DFT results

| Formula | Case | Method | Remark | Result |
|---|---|---|---|---|
| O interstitial near SiO<sub>2</sub> on polar-face 4H-SiC | 0.7 Å into the amorphous SiO2 from interface 1, the Si face, (0001), of 4H-SiC against SiO2, bonded to 1 C + 1 Si at charge +2, bonded to 1 Si at charge -2 | hybrid DFT (HSE06) | one site in one model; this method missed its lab check | C-13 Fermi contact hyperfine constant A<sub>iso</sub> of the most spin-polarized atom, charge state -1 96.1 MHz |
| C on O's site with added H near the interface of amorphous Al2O3 on β-Ga2O3(-201) | at a depth of 0.8 Å inside the β-Ga<sub>2</sub>O<sub>3</sub>, measured from interface 1 | hybrid DFT (HSE06) | one site in one model; the passivant doesn't stay bonded at the defect; this method missed its lab check | C-13 Fermi contact hyperfine constant A<sub>iso</sub> of the most spin-polarized atom, charge state +2 58.8 MHz |